{"compound": "Hg5Se2Te3", "space_group": "R3m", "method": "LAK", "remark": "doubtful: it includes the strain energy of another functional's geometry", "formation energy per atom [eV/atom]": -0.01}
{"compound": "ordered In0.8Ga0.2P", "space_group": "#82", "system": "uniaxial [100] strain of -1.5%", "method": "HLE17", "theoretical direct gap Eg,dir [eV]": 1.077, "experiment": "unstrained In0.8Ga0.2P (alloy, F-43m): band gap = 1.54 eV (single crystal, 300 K, direct, absorption)"}
{"compound": "AuCl3Rb4", "space_group": "#221", "method": "HSE06", "formation energy per atom [eV/atom]": -1.57}
{"compound": "cesium tellurate (Cs2TeO4)", "space_group": "#139", "method": "PBEsol", "remark": "doubtful: it relaxed to a cell whose proportions differ from the given one's by over 8%", "Debye temperature derived from elastic moduli [K]": 277.3}
{"compound": "Ti2NiAl3", "space_group": "R-3m", "system": "on the lattice of Ti2PdAl3", "method": "HSE06", "minimum optical phonon frequency ω_min at the Γ point (imaginary modes negative) [cm^-1]": 105.2}
{"compound": "AgAlGa2Gd", "space_group": "#119", "method": "HSE06", "formation energy per atom [eV/atom]": -0.50}
{"compound": "antiperovskite IK3O", "method": "LDA", "formation energy per atom [eV/atom]": -1.51}
{"compound": "In2Al3P4Sb", "space_group": "R3m", "system": "+2% biaxial strain in the (11-20) plane, other dimensions held", "method": "LDA", "theoretical band-gap energy [eV]": 0.33}
{"compound": "CoSiV", "space_group": "#186", "method": "TM", "density of electronic states g(E) within roughly 0.2 eV on either side of the Fermi level [states/eV per atom]": 0.297}
{"compound": "Al5RhTi", "space_group": "#123", "method": "HSE06", "theoretical band-gap energy [eV]": 0.00}
{"compound": "InRuSc2", "space_group": "#123", "system": "pressurized to 4.5 GPa", "method": "HSE06", "minimum optical phonon frequency ω_min at the Γ point (imaginary modes negative) [cm^-1]": 122.4}
{"compound": "H6PdSr", "space_group": "#166", "system": "uniaxial [0001] strain of -0.75%", "method": "r2SCAN", "mean ε_trans [%]": 0.162}
{"compound": "AsHNa2", "space_group": "#107", "method": "PBEsol", "remark": "doubtful; without LO-TO splitting", "highest optical phonon frequency at Γ [cm^-1]": 1955}
{"compound": "Zr2NbNi2", "space_group": "Immm", "method": "PBEsol", "V/N [Å^3/atom]": 16.8}
{"compound": "SrSnN2O8", "space_group": "C2/m", "method": "r2SCAN+D3(BJ)-ATM", "effective mass of electrons [m_0]": 0.66}
{"compound": "N2O2S3", "space_group": "#15", "method": "rVV10", "formation energy per atom [eV/atom]": -0.22}